At the HSE06 + SOC level, an InAlAs (87.5% In)/In₀.₁₈₇₅Al₀.₈₁₂₅As₀.₅Sb₀.₅ heterostructure (substrate: InP(001)) shows a conduction-band offset (In₀.₁₈₇₅Al₀.₈₁₂₅As₀.₅Sb₀.₅ minus In₀.₈₇₅Al₀.₁₂₅As) of 0.972 eV, a valence-band offset (In₀.₈₇₅Al₀.₁₂₅As minus In₀.₁₈₇₅Al₀.₈₁₂₅As₀.₅Sb₀.₅) of -0.071 eV, a computed band gap of In₀.₈₇₅Al₀.₁₂₅As of 0.600 eV and a computed band gap of In₀.₁₈₇₅Al₀.₈₁₂₅As₀.₅Sb₀.₅ of 1.501 eV.

According to r2SCAN+rVV10, FeGa₃(001) [P4₂/mnm] grown on Rb₂HgO₂(001) [I4/mmm] has a work of separation per unit area of 0.60 J m-2, a shortest interfacial contact distance of 1.82 Å and an interface dipole barrier of 3.72 eV.

At the r2SCAN+rVV10 level, the BaWO₄(001)/Re(0001) interface (remark: this method failed a lab check: a work of adhesion's change between two substrates) shows an interface separation energy of 0.87 J m-2, a metal–substrate work of adhesion W_a (not exceeding 2σ_metal) of 0.87 J m-2 and a contact angle (CA) of 137 deg.

At the r2SCAN meta-GGA level, La substituting for Si at the Si(111)/SiO₂ interface (abrupt model) (impurity sheet density 1.95×10¹⁴ cm⁻²) (remark: includes band bending; a lone dopant may differ; an idealized interface; this method failed its lab check) shows an electron potential energy step due to the dopant, SiO₂ side minus Si side of 0.31 eV.